Calculated properties

interstitial H in amorphous In-Ga-Zn oxide (In:Ga:Zn = 4:2:3), 168-atom sample no. 5; r2SCAN + transition-state theory (remark: a learned potential made the glass; not checked against measurements); isotope ratio of diffusion coefficients DH/DD at T = 100 °C 3.5; isotope ratio of diffusion coefficients DH/DD at T = 200 °C 2.4; isotope ratio of diffusion coefficients DH/DD at T = 300 °C 1.9
H at an interstitial site in a-In2O3, 180-atom model no. 2; r2SCAN + transition-state theory (remark: a learned potential made the glass; not checked against measurements); isotope ratio of diffusion coefficients DH/DD at T = 200 °C 1.2; isotope ratio of diffusion coefficients DH/DD at T = 300 °C 1.3
H at an interstitial site of a-InGaSnZnO (In:Ga:Sn:Zn = 2:1:1:2), 145-atom model no. 6; r2SCAN + transition-state theory (remark: a learned potential made the glass; not checked against measurements); isotope ratio of diffusion coefficients DH/DD at T = 100 °C 1.1; isotope ratio of diffusion coefficients DH/DD at T = 200 °C 1.1; isotope ratio of diffusion coefficients DH/DD at T = 300 °C 1.1; isotope ratio of diffusion coefficients DH/DD at T = 400 °C 1.1